Calculated properties

compound & space group & method & result \\
\hline
Ca$_{2}$Pt$_{3}$In intermetallic & R$\bar{3}$m, no. 166 & r²SCAN & density of electronic states at ε$_{F}$ 0.41 per eV per atom \\
nickel germanide Ni$_{3}$Ge & P6$_{3}$/mmc, no. 194 & r²SCAN & mean atoms-in-molecules (AIM) basin volume for Ni 10.6 Å^3; mean atoms-in-molecules (AIM) basin volume for Ge 12.4 Å^3 \\
KBa2Cr2F11 & I4/mmm & r²SCAN+U & K 3p electron count per atom (filled states) 6.0; occupied K 3p band centre relative to the VBM -11.64 eV; Ba 5p electron count per atom (filled states) 5.9; occupied Ba 5p band centre relative to the VBM -10.51 eV; Cr 3d electron count per atom (filled states) 3.9; occupied Cr 3d band centre relative to the VBM -2.01 eV \\
magnesium zirconium vanadium oxide MgZrV$_{2}$O$_{6}$ & P1, no. 1 & r²SCAN+U & CBM effective mass 20.00 m0 \\
C$_{3}$H$_{6}$N$_{8}$Na$_{2}$O$_{4}$ & P$\bar{1}$, no. 2 & HSE06 & theoretical E$_{g}$ 4.4 eV \\
rubidium mercury technetium chloride Rb$_{2}$HgTcCl$_{6}$ & C2/m, no. 12 & r²SCAN+rVV10 & absolute value of the nuclear quadrupole coupling constant of technetium 1.43 MHz; highest nuclear quadrupole resonance frequency of technetium 0.221 MHz \\
AlVO$_{4}$ (aluminum orthovanadate) & C222$_{1}$, no. 20 & GW (G0W0@r²SCAN) & theoretical E$_{g}$ 6.5 eV \\
Ti2CoAl3 & P63/mmc & r²SCAN & unscreened intraband plasma energy 2.49 eV; lowest unscreened intraband plasma energy over electric-field directions 2.39 eV; lowest plasmon frequency 17.65 eV; solar absorptivity of the opaque material 43 %; light transmittance τ$_{v}$ of a 10 nm layer 21 %; width of the energy range where the principal components of Re ε differ in sign 0.00 eV \\